According to DFT-HSE06, Al6Co2Ni3Ru(100) in P2/m (12.1 Å film) has a total magnetic moment per atom of 0.29 Bohr magnetons per atom.

At the DFT-HSE06 level, CoPdPt2(110) in P4/mmm (3.8 Å film) (remark: doubtful: the run may have ended in a false, metastable or unconverged electronic or spin state) shows a total magnetic moment per atom of 0.82 Bohr magnetons per atom.

According to r²SCAN+rVV10, LaNiP2V in I-4m2 has a total magnetic moment per atom of 0.40 Bohr magnetons per atom.

According to DFT-PBEsol, Fe4Si2Tm(100) in P4_2/mnm (6.9 Å film) has a total magnetic moment per atom of 0.86 Bohr magnetons per atom.

According to DFT-PBEsol, Nb3CoC4 in Pm-3m has a total magnetic moment per atom of 0.03 Bohr magnetons per atom.

At the DFT-PBEsol level, a (100)-oriented film of Co3Ni4Pt2 (about 11 Å thick (on the ordered crystal's own axes), with Cu for the outermost Ni) shows a total magnetic moment per atom of 0.94 Bohr magnetons per atom.

At the DFT-r2SCAN level, Ni3Pt4Sn in I4/mmm shows a total magnetic moment per atom of 0.40 Bohr magnetons per atom.

At the DFT-r2SCAN level, Fe3Ni4(001) in Immm (8.7 Å film) shows a total magnetic moment per atom of 1.70 Bohr magnetons per atom.

According to DFT-PBEsol, TiMnIrZn in F-43m has a total magnetic moment per atom of 0.49 Bohr magnetons per atom.

At the DFT-r2SCAN level, Al3Co2Cu(101) in P4/mmm (8.1 Å film) (remark: doubtful: the cells may be in different spin or electronic states, so their differences needn't come from the stated change) shows a total magnetic moment per atom of 0.32 Bohr magnetons per atom.

At the SCAN level, Br2Cl2Li2Mn in Pmm2 shows a total magnetic moment per atom of 0.71 Bohr magnetons per atom.

According to DFT-r2SCAN, Cu3NiO4 in Fmmm has a total magnetic moment per atom of 0.35 Bohr magnetons per atom.